First-principles data

Task: estimate the LAK on r2SCAN geometries result for an In atom (bonded to 6 O at 2.10 to 2.60 Å) in a-InGaO (In:Ga = 2:1) (quenched structure 3, no defects) (remark: such values missed their lab check, which had only other elements; a learned potential made the glass).
Answer: quadrupole coupling C_Q of ¹¹⁵In 116 MHz

Task: estimate the r2SCAN with semicore states result for an In atom (bonded to 6 O at 2.11 to 2.34 Å) in amorphous In-Ga-Zn oxide (In:Ga:Zn = 5:1:6) (defect-free, quenched sample 6) (remark: such values missed their lab check, which had only other elements; a learned potential made the glass).
Answer: quadrupole coupling C_Q of ¹¹⁵In -137 MHz

Task: estimate the HSE06 on r2SCAN geometries result for an In atom (bonded to 5 O; 3.97 Å from the defect) at an O vacancy (charge +2; the missing O was bonded to 4 Zn; nearest metals Zn at 1.5 Å, Zn at 1.9 Å, Zn at 2.8 Å, Zn at 2.9 Å and Zn at 3.0 Å) in a-InZnO (In:Zn = 1:3) (remark: such values missed their lab check, which had only other elements; a learned potential made the glass; includes a lasting rearrangement of the glass).
Answer: quadrupole coupling C_Q of ¹¹⁵In 131 MHz

Task: estimate the LAK on r2SCAN geometries result for an In atom (bonded to 5 O; to 4 O without the defect; 2.72 Å from the defect) at interstitial H (charge +1; as a hydroxyl; nearest metals Zn at 2.5 Å, Ga at 2.5 Å, Zn at 2.5 Å, In at 2.7 Å and In at 2.7 Å) in amorphous In-Ga-Zn oxide (In:Ga:Zn = 2:1:2) (remark: such values missed their lab check, which had only other elements; a learned potential made the glass; includes a lasting rearrangement of the glass).
Answer: quadrupole coupling C_Q of ¹¹⁵In 230 MHz

Task: estimate the LAK on r2SCAN geometries result for an In atom (with a share of the trapped electrons; neighbours O at 2.08, 2.18 and 2.22 Å; nearest metal Zn at 2.97 Å; 5.04 Å from the defect) at an O vacancy holding one H (charge -1; as H on metal; the missing O was bonded to 1 In and 2 Zn; nearest metals Zn at 1.7 Å, Zn at 1.9 Å, In at 2.1 Å, Zn at 3.3 Å and Zn at 3.5 Å) in amorphous In-Zn oxide (In:Zn = 1:1) (remark: such values missed their lab check, which had only other elements; a learned potential made the glass; it may ionize in a larger cell; metals trap two of the electrons, and in HSE06 such forms are almost never as stable as charge +1; the sign means little, as η is near 1).
Answer: quadrupole coupling C_Q of ¹¹⁵In 273 MHz and field-gradient asymmetry η 0.97

Task: estimate the r²SCAN result for an In atom (bonded to 6 O; 2.68 Å from the defect) at interstitial H (charge +1; as a hydroxyl; nearest metals Zn at 2.3 Å, In at 2.6 Å, In at 2.7 Å, In at 2.7 Å and In at 2.8 Å) in a-InZnO (In:Zn = 2:1) (remark: such values missed their lab check, which had only other elements; a learned potential made the glass; the structure isn't a minimum in HSE06).
Answer: quadrupole coupling C_Q of ¹¹⁵In -157 MHz and field-gradient asymmetry η 0.58

Task: estimate the r2SCAN with semicore states result for an In atom (bonded to 5 O at 2.09 to 2.16 Å) in glassy In₂O₃ (quenched structure 7, no defects) (remark: such values missed their lab check, which had only other elements; a learned potential made the glass).
Answer: quadrupole coupling C_Q of ¹¹⁵In 329 MHz

Task: estimate the LAK on r2SCAN geometries result for an In atom (bonded to 5 O; 2.84 Å from the defect) at an O vacancy (charge 0; the missing O was bonded to 2 In, 1 Ga and 1 Zn; nearest metals In at 1.9 Å, Ga at 2.2 Å, Zn at 2.4 Å, In at 2.8 Å and Ga at 3.5 Å) in amorphous indium gallium zinc oxide with an atomic ratio of In:Ga:Zn = 2:3:1 (remark: such values missed their lab check, which had only other elements; a learned potential made the glass).
Answer: quadrupole coupling C_Q of ¹¹⁵In 184 MHz

Task: estimate the r²SCAN result for an In atom (with a share of the trapped electrons; neighbours O at 2.16, 2.23, 2.24, 2.25 and 2.52 Å; nearest metal Zn at 2.75 Å; 2.0 Å from the defect) at an O vacancy (charge 0; the missing O was bonded to 3 In and 1 Zn; nearest metals Zn at 1.7 Å, In at 2.0 Å, In at 2.2 Å, In at 2.8 Å and Zn at 3.0 Å) in amorphous indium gallium zinc oxide with an atomic ratio of In:Ga:Zn = 5:1:3 (remark: such values missed their lab check, which had only other elements; a learned potential made the glass; it may ionize in a larger cell; the sign means little, as η is near 1).
Answer: quadrupole coupling C_Q of ¹¹⁵In 169 MHz and field-gradient asymmetry η 0.91

Q: What does HSE06 on r2SCAN geometries give for an In atom (bonded to 6 O; to 5 O without the defect; 3.62 Å from the defect) at an O vacancy with one H 3.2 Å away (charge -1; as H on metal; the missing O was bonded to 4 In; the metals nearest to the vacant site are In at 1.8 Å, In at 1.8 Å, In at 2.4 Å, In at 3.8 Å and In at 3.8 Å) in a-InGaO (In:Ga = 3:1) (remark: such values missed their lab check, which had only other elements; a learned potential made the glass; metals trap two of the electrons, and in HSE06 such forms are almost never as stable as charge +1)?
A: The quadrupole coupling C_Q of ¹¹⁵In is 126 MHz.

Task: estimate the r2SCAN with semicore states result for an In atom (bonded to 5 O at 2.07 to 2.28 Å) in amorphous In-Ga-Zn oxide (In:Ga:Zn = 3:2:1) (defect-free, quenched sample 6) (remark: such values missed their lab check, which had only other elements; a learned potential made the glass).
Answer: quadrupole coupling C_Q of ¹¹⁵In -224 MHz

Task: estimate the LAK on r2SCAN geometries result for an In atom (bonded to 5 O at 2.03 to 2.39 Å) in a-InZnO (In:Zn = 5:1) (quenched structure 5, no defects) (remark: such values missed their lab check, which had only other elements; a learned potential made the glass; the sign means little, as η is near 1).
Answer: quadrupole coupling C_Q of ¹¹⁵In -314 MHz